{"formula": "clean Co(0001) surface", "case": "surface Co atom (bonded to 9 Co, and to In of the adsorbate; level with the adsorbate-free surface's top heavy atom; one of 3 alike) beside reacted InMe3 (split into CH3In (on Co) and 2 × CH3 (on Co)), adsorption density 1.19 nm⁻²", "xc": "r2SCAN on r2SCAN+rVV10 geometries", "remark": "other products may be lower", "ground-state Bader charge of Co [e]": -0.08, "Co Bader charge (core-hole state, incl. hole charge) [e]": -0.17, "site-resolved Co spin moment in the electronic ground state [Bohr magnetons]": 1.81, "μ_spin(Co) with the core hole [Bohr magnetons]": 0.47}